Calculated properties

rutile TiO2 with 2 La for Ti and 1 Mo for Ti in 8 formula units, lowest arrangement found, stress-free, space group P1, the ideal rutile cell's axes a ≤ b, single domain at 0 K and fixed strain by r2SCAN+rVV10 with PBEsol's Born charges and ε∞ (remark: this method missed its lab check; the rutile cell is partly reconstructed; the cell is polar, so this may be a frozen ferroelectric's response; undoped rutile TiO2 comes out much too soft) -> mean static permittivity 36.3, static permittivity along a 42.1, static permittivity along b 45.5, static permittivity along c 21.2
amorphous Al2O3 with 7.2 OH per nm², reaction Mo(CO)6 → Mo(CO)5* + CO at a full inhibitor layer of acetylacetone (enol) (bound by Hacac + OH* → C5H7O2* + H2O; 3.6 per nm²), less one molecule per cell,, 1.11 nm² cell by r2SCAN+rVV10 (remark: one patch of a glass that a learned potential made; the slab has a lower form) -> Bader charge of the reacting O atom at the transition state -1.36 e, Bader charge of the reacting Mo atom at the transition state 1.45 e, Bader charge of the reacting C atom at the transition state 1.18 e
LuRhGe (space group #62), structure optimized with r2SCAN, axes chosen so that c > a > b by DFT-r2SCAN -> ballistic conductance per area (across the (001) plane) 0.265 ×10¹⁵ S/m², ballistic conductance per area (across the (100) plane) 0.255 ×10¹⁵ S/m², ballistic conductance per area (across the (010) plane) 0.368 ×10¹⁵ S/m², ballistic conductance per area (across the (110) plane) 0.341 ×10¹⁵ S/m², ballistic conductance per area (across the (101) plane) 0.282 ×10¹⁵ S/m², ballistic conductance per area (across the (011) plane) 0.364 ×10¹⁵ S/m²
amorphous In-Ga-Zn oxide (In:Ga:Zn = 4:2:3), O atom (bonded to 3 In and 1 Zn at 1.95 to 2.25 Å), defect-free, quenched sample 2 by DFT-r2SCAN (remark: such values missed their lab check; a learned potential made the glass) -> quadrupole coupling C_Q of ¹⁷O 2.67 MHz, field-gradient asymmetry η 0.53
fcc Cu(111)/C/fcc Cu(111) junction with 12 C atoms per nm², listed bottom first, close-packed rows parallel across the junction, the two leads twinned by DFT-r2SCAN (remark: an idealized interface; a lower structure may exist) -> mean Bader charge of the interlayer's C atoms -0.43 e, shortest C-Cu distance 1.90 Å
gas-phase reaction TeMe(nPr) → TeMe + nPr by a collision-limit estimate on CCSD(T)//PBE0-D3(BJ) (remark: not checked against measurements; spin-orbit coupling is treated only roughly) -> log10 of an upper bound on the high-pressure rate constant in s⁻¹ (200 °C) -5.2, log10 of an upper bound on the high-pressure rate constant in s⁻¹ (300 °C) -1.0, log10 of an upper bound on the high-pressure rate constant in s⁻¹ (400 °C) 2.0
the L12 Al3Sc(111) / C11b MoSi2(110) junction, listed from the bottom up, matched at 4:7 surface cells, strained by up to 1.8%, each crystal's close-packed rows turned from the last one's by 10° by LAK + Landauer transport (remark: the same calculation in r2SCAN missed its lab check on sharp joins of pure metals; an idealized interface; sensitive to the cell, as the crystal has few channels) -> specific resistance 10.1 fΩ m², mean electron reflection probability (incident from the lower Al3Sc) 88.2 %, mean electron reflection probability (incident from the upper MoSi2) 39.4 %, Landauer conductance per area 0.06331 ×10¹⁵ S/m²
H/Si(001)-(2×1) surface, reaction GeCl2(g) + H* → GeHCl2* (insertion in a surface bond) at a surface Ge atom next to Ge, slab area 2.36 nm² per cell by transition-state theory on HSE06-D3(BJ)//r2SCAN+rVV10 (remark: not checked against measurements) -> log10 of the rate constant of crossing the barrier in s⁻¹ (from the adsorbed state, 800 °C) 7.1, log10 of the rate constant of crossing the barrier in s⁻¹ (from the adsorbed state, 1000 °C) 8.0
amorphous SiO2 surface with 4.1 OH nm⁻², etch step (*O)3SiF + HF(g) + H2O(g) → (*O)2SiF2 + *OH + H2O(g) (HF breaking the Si-O back bond, with H2O as the proton's relay), initial bond lengths at one Si site: Si–F 1.59 Å, Si–O 1.60, 1.62, 1.63 Å, cell area 1.45 nm² by ωB97M-V//r2SCAN+rVV10 (remark: not checked against measurements; one patch of a glass that a learned potential made; one site of one small amorphous model; the reference surface relaxed to a lower form; the surface is metastable, as it has a lower form) -> co-adsorption energy of both molecules before reaction (negative if bound) -1.21 eV, reaction energy (from the separated reactants to the separated products) -1.05 eV, reaction energy (from the separated reactants to the separated products, at the best site found) -1.61 eV, reaction energy (from the separated reactants to the adsorbed products, before desorption) -1.62 eV
Cl adatom on Rh(111) already carrying 9.9 O atoms/nm², cell cross-section 1.01 nm^2 by rev-vdW-DF2 (remark: the layer rearranges into a higher form than its reference, and a lower one may exist; the search may have missed a lower arrangement of the layer) -> net Bader charge on the adsorbate -0.31 e, work function change on adsorption 0.18 eV, highest harmonic wavenumber of the adsorbate 299 cm-1
an O vacancy in amorphous In-Zn oxide (In:Zn = 1:1), mean over sites, Fermi level at the conduction band minimum, against ½O2 by HISS (remark: a learned potential made the glass; not checked against measurements) -> formation energy (charge +2) 3.60 eV
Al5W (space group #182), off-stoichiometric, +0.2 at.% Al by PBEsol + dilute-defect thermodynamics (remark: the same calculation in r2SCAN missed its lab check on diffusion in compounds; a lower path may exist; may depend on the cell's size) -> effective activation energy at 300 °C of diffusion by the W interstitial, formation plus migration (along c) 8.16 eV
gas-phase reaction AsBr → As + Br by ωB97M-V//PBE0-D3(BJ) -> bond dissociation enthalpy at 298 K 248.1 kJ/mol, Gibbs energy of reaction at 298 K and 1 bar 221 kJ/mol, Gibbs energy of reaction at 500 K and 1 bar 203 kJ/mol, Gibbs energy of reaction at 700 K and 1 bar 184 kJ/mol
Ge (space group #227), Ge primary knock-on atom (PKA), primary knock-on atom with 4 bonds to Ge, given 20.6 eV of kinetic energy along [-1 0.19 0], 47° from head-on with a bonded neighbor, aimed 1.5 Å wide of the Ge atom 4.5 Å ahead, one 144-atom simulation at 0 K by HSE06 on r2SCAN geometries (remark: not checked against measurements) -> potential energy over the perfect crystal's (at the trajectory's highest frame) 18.20 eV
RuCp2 adsorbed on a free sheet of graphene, coverage 0.77 per nm², intact by r2SCAN+rVV10 -> net Bader charge on the adsorbate -0.01 e, work function change on adsorption -0.07 eV
the reaction Al(CH3)3* + MoO2Br2* → Al(CH3)3Br* + MoO2Br* on Mo(321) by r2SCAN+rVV10//rev-vdW-DF2 (remark: this method puts whole depositions too far uphill) -> reaction energy (each species adsorbed separately) 1.04 eV